Calculated properties

- BaAu5 (P6/mmm, no. 191): HSE06 hybrid DFT theoretical VBM–CBM gap 0.00 eV [lab value: band gap 0 eV (a metal, no gap)]
- ordered Cd0.5Zn0.5SiAs2 (I-4, no. 82): DFT (PBEsol) theoretical VBM–CBM gap 0.81 eV